* reaction Ru(C6H6)(chd)* → Ru(chd)* + C6H6* on Al-terminated RuAl(100) precovered with 1.9 CH3CH(CH2)CH3 per nm², 1.61 nm² cell, chd: 1,3-cyclohexadiene: rev-vdW-DF2 (remark: this method missed its lab check on clean surfaces' barriers; only an estimate, as no saddle converged; it binds differently on the clean surface; the clean surface's value is doubtful) coverage-induced shift of the transition-state energy from its clean-surface value, both relative to the gas phase -0.34 eV
* H-adlayer-covered stepped Rh(211), 9.9 H/nm²: rev-vdW-DF2 (remark: this method missed its lab check on pure metals) Ē_ads per H atom (½ H₂(g) reference, negative = exothermic) -0.52 eV
* ferroelectric Pca2_1 HfO₂(001) film sandwiched between Mo(110) electrodes under short-circuit conditions, 8 cation planes thick, bcc Mo strained to fit the film, abrupt single-domain model, polarization counted from cubic fluorite, with 1/2 H added for each outermost cation at its top interface, polarized away from the top interface: TASK on r2SCAN+rVV10 geometries (remark: not checked against measurements) out-of-plane electric field in the film (negative when opposite to the polarization) 3.3 MV/cm
* EtOH adsorbed on Si(111), with one OH on each top Si atom, molecular adsorption, coverage 0.87 nm⁻²: r2SCAN+rVV10 (remark: not checked against measurements; an idealized termination) energy of adsorption, negative when adsorption is favorable -0.86 eV